According to PBEsol, HfVCSi (R3m, no. 160) has an enthalpy of formation of -0.56 eV/atom.